{"compound": "Mg diffusion along the Σ9 (221)[1-10] symmetric tilt grain boundary in fcc Cu", "method": "GGA-PBEsol", "remark": "the same calculation in r2SCAN missed its lab check; may depend on the cell's width", "diffusion barrier of the Mg interstitial or interstitialcy along [11̄0] [eV]": 0.59, "diffusion barrier of the Mg interstitial or interstitialcy along [114̄] [eV]": 0.86}